Computed values

Mn4Pd3Pt (space group P4/mmm) by PBEsol (remark: not the ground state) → magnetic moment per atom 2.20 μB/atom
Ta-Cr compound Ta3Cr (space group P4/mmm, no. 123), lattice fixed to that of Ta3W by BLYP (remark: doubtful: the cells may be in different spin or electronic states, so their differences needn't come from the stated change) → magnetic moment per atom 0.26 μB/atom
KIrF6 (space group R-3m) by LAK → magnetic moment per atom 0.25 μB/atom
CrGeSTe (space group R-3m, no. 166) by optB86b-vdW → magnetic moment per atom 1.00 μB/atom